Computed values

LiCdSn [P63/mmc] by PBE → volume 23.1 Å3/atom
Ti3C2Ge [#194], (0001) in-plane biaxial strain of +1.6% by PW91 (remark: doubtful: the average over energy may be far from the value at the Fermi level itself, and can even change the other way) → DOS near E_F (about ±0.4 eV) 0.314 states/eV per atom
RuCoNiGe6 [#12] by PBEsol → density 7.830 g/cm3, average nearest-neighbor distance ⟨d_NN⟩ 2.441 Å, a-axis lattice constant 6.967 Å, b 12.12 Å, lattice parameter c 6.985 Å, interaxial angle β in the conventional cell 109.7 degrees
wurtzite HgTe [P63mc], started as Cmc21 by PBEsol → bulk modulus 42 GPa [experiment: HgTe (4-coordinated): bulk modulus 42.3 GPa]
Ti2VCN2 [P-3m1] by PW91 (remark: doubtful) → DOS near E_F (about ±0.2 eV) 0.463 states/eV per atom
Sb4Se3Te3 [#31], (010) in-plane biaxial strain of -1% by PBE+D3(BJ) → a-axis lattice constant 4.073 Å, b 12.23 Å, lattice parameter c 11.46 Å, density 6.436 g/cm3, average nearest-neighbor distance ⟨d_NN⟩ 2.787 Å, min. Sb–1NN distance 2.649 Å
YInAlN3 [#156], (0001) in-plane biaxial strain of -2% by PBEsol → strain perpendicular to the (0001) plane 1.027 %
Zn2PCl [P3m1], -1.2% biaxial strain in the (0001) plane by LDA → E_strained − E_unstrained 3.293 meV/atom, direction-averaged in-plane stress σ_ip (positive for tension) -1.991 GPa
InGaAlSb3 [Cm] by PBE+D3 → E_f -0.14 eV atom⁻¹
LaYAl2O6 [#123], 1.5 GPa by PBE0@PBE → calculated E_g^dir 6.051 eV
WMoSTe3 [#44], (010) in-plane biaxial strain of -1% by LDA → volume 22.4 Å3/atom
SrPbTi2O6 [#123] by r2SCAN (remark: doubtful) → electron band mass 0.68 mₑ